Calculated properties

When a neutral Ag-on-In antisite (site 2 of 2) in NaAgIn2Te4 in I-4 (32-atom cell) is calculated with TM (remark: doubtful: the moment doesn't fit the electron count, so bands are partly filled on this k-mesh), the total spin moment per cell is 0.887 Bohr magnetons and the highest spin magnetic moment among all atomic sites is 0.071 Bohr magnetons. When Zn2PtZr in No. 216 is calculated with LDA (remark: doubtful: it includes the strain energy of another functional's geometry), the formation energy per atom is -0.65 eV atom⁻¹. When the (010) surface plane of Al6MoNb in No. 12 (9.7 Å film) is calculated with LDA, the DOS near EF (about ±0.2 eV) is 0.339 states/eV per atom and the highest spin magnetic moment among all atomic sites is 0.001 Bohr magnetons. When a slab cut parallel to the (100) plane of Al2InP2As (about 8 Å thick (on the ordered crystal's own axes)) is calculated with HSE06, the ionization potential (IP) is 5.88 eV. When a slab cut parallel to the (100) plane of InPt4 (about 9 Å thick ({310} on the underlying cubic axes), with Ni for the outermost Pt) is calculated with TM, the magnetization M is 0.18 Bohr magnetons per atom. When a Pd substitutional on Cu in Al3CuNi2 in No. 123 (1 in 4) is calculated with BLYP, the DOS near EF (about ±0.4 eV) is 0.304 states/eV per atom. We ran GFN1-xTB (tight binding) on a neutral Mo-on-Ti antisite in Mo3TiS6Se2 in No. 25 (48-atom cell) (remark: doubtful: it relaxed to a cell whose proportions differ from the given one's by over 8%) and found that its DOS near EF (about ±0.4 eV) is 0.490 states/eV per atom. We ran r2SCAN on the (11-20) surface of Pt2CuIn4 in R-3m (8.6 Å film) and found that its mean nearest-neighbor separation is 2.643 Å, its film thickness (nucleus to nucleus) is 6.709 Å and its shortest interatomic contact is 2.569 Å.